Simulation summary

1. Cs3TlSn2Cl12 (space group P-4m2): DFT-r2SCAN enthalpy of mixing ΔH_mix from the Fm-3m end members Tl2SnCl6 and Cs2SnCl6 3.132 meV atom⁻¹
2. ordered Sn0.25Ge0.25Si0.5O2 (space group Imm2): DFT-r2SCAN (remark: doubtful: the cell and its end members may not have kept one structure) enthalpy of mixing ΔH_mix from the I41md end members GeSiO4 and SnSiO4 24.87 meV atom⁻¹
3. Mo3Al8 (space group C2/m), In substituting for Al (site 1 of 4), 1 in 24: DFT-r2SCAN lattice parameter along the a axis 9.228 angstrom, lattice parameter b 3.640 angstrom, length of lattice vector c 10.07 angstrom, mean distance between the dopant and its 12 nearest neighbours 2.825 angstrom, relative variation of the volume per atom 1.345 %
4. HfSTe (space group P3m1): PBE+D3(BJ) lattice parameter along the a axis 3.734 angstrom, length of lattice vector c 6.241 angstrom, density 7.452 g/cm³, average distance from each atom to its closest neighbor 2.647 angstrom, average interlayer spacing 6.241 angstrom